DFT results

[PET-OMAD-S+D3(BJ) (machine-learned potential)] As2SnTeSe4 in P1: VRH shear modulus G = 12.46 GPa, E_VRH = 31.44 GPa, νH = 0.262, longitudinal sound velocity vl (polycrystalline) = 2.624 km s⁻¹, isotropic aggregate VS = 1.490 km s⁻¹, θD from the mean sound velocity = 165.8 K
[PET-MAD-S 1.6 (machine-learned potential)] ZrIrSi in Pnma, in the unit cell of NbIrSi: VRH shear modulus G = 112.2 GPa, E_VRH = 292.5 GPa, νH = 0.304, longitudinal sound velocity vl (polycrystalline) = 5.832 km s⁻¹, isotropic aggregate VS = 3.096 km s⁻¹, θD from the mean sound velocity = 420.2 K
[MACE-MPA-0 (machine-learned potential)] MnFe₄Pt₂Ni in Pm: VRH shear modulus G = 76.44 GPa, E_VRH = 199.2 GPa, highest zone-center phonon frequency of the computed cell = 253.1 cm-1, configurational energy (Pmmm ordering taken as zero) = 4.896 meV atom⁻¹, νH = 0.303, longitudinal sound velocity vl (polycrystalline) = 4.831 km s⁻¹
[PET-OMat-S (machine-learned potential)] Nb₃Ru₄Zn in R3̄m: VRH shear modulus G = 70.73 GPa, E_VRH = 191.1 GPa, single-crystal elastic constant C11 = 319.8 GPa, single-crystal elastic constant C12 = 161.7 GPa, single-crystal elastic constant C13 = 157.4 GPa, single-crystal elastic constant C33 = 331.2 GPa
[MACE-MPA-0 (machine-learned potential)] CsRbH₂Cl₄ in I422: VRH shear modulus G = 3.34 GPa, E_VRH = 9.27 GPa, single-crystal elastic constant C11 = 17.44 GPa, single-crystal elastic constant C12 = 15.52 GPa, single-crystal elastic constant C13 = 10.01 GPa, single-crystal elastic constant C33 = 20.33 GPa
[PET-OMat-S (machine-learned potential)] Sr₂NiO₃F in P4/nmm: VRH shear modulus G = 45.63 GPa, E_VRH = 117.3 GPa, single-crystal elastic constant C11 = 162.7 GPa, single-crystal elastic constant C12 = 54.81 GPa, single-crystal elastic constant C13 = 60.37 GPa, single-crystal elastic constant C33 = 144.6 GPa
[PET-OMat-S (machine-learned potential)] Sc₅AgAu₄ in P4/mmm: VRH shear modulus G = 24.78 GPa, E_VRH = 68.39 GPa, single-crystal elastic constant C11 = 109.3 GPa, single-crystal elastic constant C12 = 88.35 GPa, single-crystal elastic constant C13 = 87.74 GPa, single-crystal elastic constant C33 = 108.7 GPa
[PET-OMat-S (machine-learned potential)] Ag₂NiSn in P4/nmm: VRH shear modulus G = 17.93 GPa, E_VRH = 50.45 GPa, single-crystal elastic constant C11 = 133.8 GPa, single-crystal elastic constant C12 = 55.74 GPa, single-crystal elastic constant C13 = 87.97 GPa, single-crystal elastic constant C33 = 90.14 GPa
[SevenNet-0 (machine-learned potential)] LuCuO₃ in Pm3̄m: VRH shear modulus G = 84.23 GPa, E_VRH = 220.3 GPa, single-crystal elastic constant C11 = 354.1 GPa, single-crystal elastic constant C12 = 109.3 GPa, single-crystal elastic constant C44 = 65.34 GPa, νH = 0.308
[PET-MAD-S 1.6 (machine-learned potential)] Ta₂NbIr₃Ga₃ in Amm2: VRH shear modulus G = 87.83 GPa, E_VRH = 229.9 GPa, νH = 0.309, longitudinal sound velocity vl (polycrystalline) = 4.631 km s⁻¹, isotropic aggregate VS = 2.436 km s⁻¹, θD from the mean sound velocity = 325.5 K
[DFT-r2SCAN] Y₂Pd₆In in P3̄m1: VRH shear modulus G = 21.04 GPa, E_VRH = 59.70 GPa, single-crystal elastic constant C11 = 185.7 GPa, single-crystal elastic constant C12 = 88.89 GPa, single-crystal elastic constant C13 = 102.6 GPa, single-crystal elastic constant C33 = 146.3 GPa
[MACE-MPA-0 (machine-learned potential)] Fe₃Co₄Si in I4/mmm: VRH shear modulus G = 101.3 GPa, E_VRH = 262.0 GPa, highest zone-center phonon frequency of the computed cell = 321.3 cm-1, configurational energy (P4/mmm ordering taken as zero) = 7.325 meV atom⁻¹, νH = 0.293, longitudinal sound velocity vl (polycrystalline) = 6.614 km s⁻¹
[MACE-MPA-0 (machine-learned potential)] SnMg₄O₅ in I4/mmm: VRH shear modulus G = 31.05 GPa, E_VRH = 84.42 GPa, single-crystal elastic constant C11 = 223.7 GPa, single-crystal elastic constant C12 = 66.21 GPa, single-crystal elastic constant C13 = 85.30 GPa, single-crystal elastic constant C33 = 88.18 GPa
[DFT-r2SCAN] MgHg₂ZnTe₄ in P4̄m2, in the unit cell of CdHg₂ZnTe₄: VRH shear modulus G = 15.66 GPa, E_VRH = 41.49 GPa, single-crystal elastic constant C11 = 65.13 GPa, single-crystal elastic constant C12 = 20.33 GPa, single-crystal elastic constant C13 = 32.77 GPa
[PET-MAD-S 1.6 (machine-learned potential)] MgCd₃SeTe₃ in P3m1: VRH shear modulus G = 11.20 GPa, E_VRH = 30.63 GPa, single-crystal elastic constant C11 = 54.03 GPa, single-crystal elastic constant C12 = 32.21 GPa, single-crystal elastic constant C13 = 27.93 GPa, single-crystal elastic constant C33 = 64.53 GPa
[PET-OMat-S (machine-learned potential)] Pd₆Cu₂Zn in Fmmm: VRH shear modulus G = 47.65 GPa, E_VRH = 129.5 GPa, νH = 0.359, longitudinal sound velocity vl (polycrystalline) = 4.503 km s⁻¹, isotropic aggregate VS = 2.113 km s⁻¹, θD from the mean sound velocity = 291.3 K
[PET-OMat-S (machine-learned potential)] Ba2Al7Sn in P-4m2: VRH shear modulus G = 26.39 GPa, E_VRH = 67.04 GPa, single-crystal elastic constant C11 = 69.99 GPa, single-crystal elastic constant C12 = 36.09 GPa, single-crystal elastic constant C13 = 36.26 GPa, single-crystal elastic constant C33 = 81.31 GPa
[r2SCAN+D3(BJ)] C₆F₄BrNO in P2₁: VRH shear modulus G = 3.50 GPa, E_VRH = 9.30 GPa, νH = 0.328
[DFT-PBEsol] CuInSeS in C2, ordered P1 structure with 50% unlike-atom pairs: VRH shear modulus G = 21.33 GPa, E_VRH = 57.69 GPa, highest zone-center phonon frequency of the computed cell = 331.0 cm-1, configurational energy (Cc ordering taken as zero) = 60.08 meV atom⁻¹, νH = 0.353, longitudinal sound velocity vl (polycrystalline) = 4.180 km s⁻¹
[rev-vdW-DF2] LaHAt₂ in R3m, in the unit cell of LaFAt₂: VRH shear modulus G = 11.39 GPa, E_VRH = 27.92 GPa, single-crystal elastic constant C11 = 56.80 GPa, single-crystal elastic constant C12 = 12.30 GPa, single-crystal elastic constant C13 = 4.09 GPa
[PET-OMat-S (machine-learned potential)] MgZrPdHg in F4̄3m: VRH shear modulus G = 29.46 GPa, E_VRH = 80.52 GPa, single-crystal elastic constant C11 = 123.0 GPa, single-crystal elastic constant C12 = 89.23 GPa, single-crystal elastic constant C44 = 42.77 GPa, νH = 0.366
[PET-OMat-S (machine-learned potential)] CaAuBi in P4/nmm: VRH shear modulus G = 9.83 GPa, E_VRH = 27.20 GPa, single-crystal elastic constant C11 = 58.50 GPa, single-crystal elastic constant C12 = 16.74 GPa, single-crystal elastic constant C13 = 36.18 GPa, single-crystal elastic constant C33 = 67.01 GPa
[SevenNet-0 (machine-learned potential)] La₃Zn₂Hg₄ in C2/m: VRH shear modulus G = 12.23 GPa, E_VRH = 33.87 GPa, νH = 0.385, longitudinal sound velocity vl (polycrystalline) = 2.612 km s⁻¹, isotropic aggregate VS = 1.131 km s⁻¹, θD from the mean sound velocity = 128.3 K
[BEEF-vdW] AuPbTeF in P4/nmm: VRH shear modulus G = 16.81 GPa, E_VRH = 45.28 GPa, single-crystal elastic constant C11 = 81.49 GPa, single-crystal elastic constant C12 = 36.46 GPa, single-crystal elastic constant C13 = 39.54 GPa
[PET-OMAD-S (machine-learned potential)] Li2TlGaSe2Te2 in P1: VRH shear modulus G = 11.36 GPa, E_VRH = 30.06 GPa, νH = 0.323, longitudinal sound velocity vl (polycrystalline) = 2.882 km s⁻¹, isotropic aggregate VS = 1.472 km s⁻¹, θD from the mean sound velocity = 162.2 K
[DFT-r2SCAN] HgZn₄S₃Se₂ in Imm2: VRH shear modulus G = 27.03 GPa, E_VRH = 71.71 GPa, νH = 0.327, longitudinal sound velocity vl (polycrystalline) = 4.404 km s⁻¹, isotropic aggregate VS = 2.235 km s⁻¹
[PET-OMat-S (machine-learned potential)] Zr2MnFeIr2Al2 in P-4m2: VRH shear modulus G = 83.67 GPa, E_VRH = 215.9 GPa, single-crystal elastic constant C11 = 283.4 GPa, single-crystal elastic constant C12 = 117.0 GPa, single-crystal elastic constant C13 = 114.5 GPa, single-crystal elastic constant C33 = 284.6 GPa
[EAM (force field)] WNi7 in P-6m2: VRH shear modulus G = 29.26 GPa, E_VRH = 83.17 GPa, single-crystal elastic constant C11 = 243.7 GPa, single-crystal elastic constant C12 = 229.7 GPa, single-crystal elastic constant C13 = 86.95 GPa, single-crystal elastic constant C33 = 298.1 GPa
[PET-OMAD-S (machine-learned potential)] MgZn₂S₂Se in I4mm: VRH shear modulus G = 29.14 GPa, E_VRH = 75.77 GPa, single-crystal elastic constant C11 = 159.3 GPa, single-crystal elastic constant C12 = 46.39 GPa, single-crystal elastic constant C13 = 42.76 GPa, single-crystal elastic constant C33 = 58.47 GPa
[MACE-MPA-0 (machine-learned potential)] Mn₄PdPt in Amm2: VRH shear modulus G = 55.81 GPa, E_VRH = 138.7 GPa, νH = 0.243, longitudinal sound velocity vl (polycrystalline) = 3.930 km s⁻¹, isotropic aggregate VS = 2.290 km s⁻¹, θD from the mean sound velocity = 317.2 K
[MACE-MPA-0+D3(BJ) (machine-learned potential)] ordered AlP₀.₆As₀.₄ in C2: VRH shear modulus G = 40.92 GPa, E_VRH = 107.8 GPa, νH = 0.317, theoretical Vickers hardness (Hv, empirical model) = 6.179 GPa, longitudinal sound velocity vl (polycrystalline) = 7.171 km s⁻¹, isotropic aggregate VS = 3.711 km s⁻¹
[PET-MAD-S 1.6 (machine-learned potential)] Sn3ZnTe4 in R-3m: VRH shear modulus G = 11.53 GPa, E_VRH = 31.66 GPa, single-crystal elastic constant C11 = 51.69 GPa, single-crystal elastic constant C12 = 39.79 GPa, single-crystal elastic constant C13 = 30.55 GPa, single-crystal elastic constant C33 = 66.87 GPa